Computed values

Compound & Symmetry & Case & Method & Result \\
\hline
Cu$_{3}$AsS$_{4}$ & No. 121 & $\mathrm{Co_{Cu}}$ (site 1 of 2), 1 in every 15 substituted & MACE-MPA-0 (machine-learned potential) & substitution energy 0.31 eV \\
ordered AlTe$_{0.75}$S$_{0.25}$ & No. 221 & - & PET-OMat-S (machine-learned potential) & volume 23.6 Å³ per atom \\
M-YTaO$_{4}$ & No. 15 & $\mathrm{Ba_{Y}}$, 1 in every 4 substituted & r²SCAN & lattice constant a 7.061 Å; lattice constant b 11.27 Å; lattice constant c 5.098 Å; mean distance from the doped site to its 8 nearest neighbours 2.605 Å; change in volume per atom 6.403 % \\
HfTiGe$_{2}$O$_{8}$ & No. 8 & $\mathrm{F_{O}}$ (site 4 of 8), 1 in every 24 substituted & PBEsol & substitution energy 0.35 eV \\